Pt₂B [P6₃/mmc]; PBE; atomic volume 13.0 A^3/atom
GaS [R3m], sheet, 3 layers; r²SCAN+D3(BJ); valence band maximum below the vacuum level 6.04 eV [experiment: GaS (P63/mmc): ionisation energy = 6.5 eV]
TaSiC2 [P3m1], N substituting for C (next to 3 Si and 1 Ta), under +4.5% of biaxial strain in the (0001) plane (on the ordered crystal's own axes), 5.56% N; PBE; a-axis length 3.365 angstrom; lattice constant c 5.415 angstrom; average of the 4 shortest interatomic distances from the doping site 2.077 angstrom; change in average atomic volume 0.258 %
AlInO₃(0 0 1) surface [C2/m], 11.7 Å thick layer; PBE+D3(BJ) (remark: doubtful: it includes the strain energy of another functional's geometry); E_surf 1.67 J m⁻²
SnHgTi₂(1 1 0) surface [Pmmm], 7.3 Å thick layer; PBEsol; theoretical electronic band gap 0.00 eV
MoP₂ [C2/m]; PBE; atomic volume 14.7 A^3/atom
ordered In₀.₂Ga₀.₄Al₀.₄As(112̄0) surface [R3m], 4.1 Å thick layer; PET-OMAD-S (machine-learned potential); E_surf 0.57 J m⁻²
ordered Sn₀.₂₅Ge₀.₆₂₅Si₀.₁₂₅ [Pm]; PBEsol; a-axis length 7.184 angstrom; unit cell dimension b 4.131 angstrom; lattice constant c 13.58 angstrom; density ρ 5.180 g/cm³; mean nearest-neighbour distance 2.492 angstrom; conventional unit cell angle β 90.09 deg
ordered SrZr₀.₅Ti₀.₅O₃ [I4/m], neutral vacancy on the O sublattice (site 2 of 2), simulation box of 40 atoms; PBEsol0 (remark: doubtful: the moment doesn't fit the electron count, so bands are partly filled on this k-mesh); theoretical largest energy gap near the Fermi level 2.895 eV; theoretical energy separation between the highest filled and lowest empty states 0.000 eV; total spin moment per cell 1.5 Bohr magnetons; largest atomic spin magnetic moment 0.105 Bohr magnetons
CaLi₂ [Fd3̄m], neutral vacancy on the Ca sublattice, 24-atom supercell, Li-rich conditions; LDA (remark: doubtful: it includes the strain energy of another functional's geometry); E_form 1.03 eV
CuAuHf₄(1 0 0) surface [C2/m], 22.9 Å thick layer; PBE; E_surf 2.63 J m⁻²
half-Heusler SnAuSc(1 1 0) surface, 4.5 Å thick layer; PBE; valence band maximum below the vacuum level 4.13 eV
Ge₂Sb₂Te₅(0 1 0) surface [Cm], 12.0 Å thick layer; r²SCAN; mean nearest-neighbour distance 2.770 angstrom; extent of the slab's atomic coordinates along the surface normal 9.665 angstrom; closest atom–atom distance 2.719 angstrom
ordered BiSbSe₀.₅S₀.₅Te₂, free-standing 2D crystal; PBE; theoretical electronic band gap 0.86 eV
ZrPI, neutral Zr-on-I antisite in a sheet, pure-element reservoirs, 36-atom supercell; PBEsol; E_form 4.62 eV
InAlSbBi(112̄0) surface [R3m], 6.9 Å thick layer; PET-OMat-S (machine-learned potential); E_surf 0.37 J m⁻²
SrSO₃ [P2₁/m]; vdW-DF2; atomic volume 15.3 A^3/atom
Zn₆SSe₅ [P3m1], P dopant on a S site, substituted fraction x = 1/4; r²SCAN (remark: doubtful); total spin moment per cell 0.334 Bohr magnetons; largest atomic spin magnetic moment 0.058 Bohr magnetons
AlB₂P₃(112̄0) surface [P3m1], 5.1 Å thick layer; PBE; electron work function 5.34 eV
Ga₆Te₅Se, free-standing 2D crystal; HSE06@PBE (remark: doubtful); valence band maximum below the vacuum level 5.71 eV
ordered Mg₀.₅Cd₀.₅SnSe₂ [Cmmm]; PBE; a-axis length 8.293 angstrom; unit cell dimension b 11.72 angstrom; lattice constant c 4.145 angstrom
Mg₄Ge₄SN₇ [P1], intermediate pair configuration; PBEsol; pair binding energy (negative = bound) -0.456 eV
AlGaInN₃ [P3m1], C dopant on a N site (next to 1 Ga and 3 In), substituted fraction x = 1/18; PBEsol (remark: doubtful: the moment doesn't fit the electron count, so bands are partly filled on this k-mesh); total spin moment per cell 0.750 Bohr magnetons; largest atomic spin magnetic moment 0.224 Bohr magnetons
ordered Si₀.₅Ge₀.₅(0 1 0) surface [Pmm2], H-terminated 21.8 Å slab; PBE; distance between the slab's top and bottom atomic planes, not counting H 19.83 angstrom; smallest separation between two non-hydrogen atoms 2.361 angstrom